mBJ run on Al2GeS (I-42d), at 2 GPa finished: electron effective mass = 0.36 m_e
LDA+U run on Ca2MgS3 (P-3m1) finished: electron effective mass = 0.43 m_e